Computed values

| compound | symmetry | method | hole conductivity effective mass (directional harmonic mean) [mₑ] | energy relative to the composition-weighted average of Cs2NaAlH6 and K2NaAlH6 in their Fm-3m forms [meV/atom] |
|---|---|---|---|---|
| cubic AlNaKCsH6 | F-43m | r2SCAN | 1.132 | 12.99 |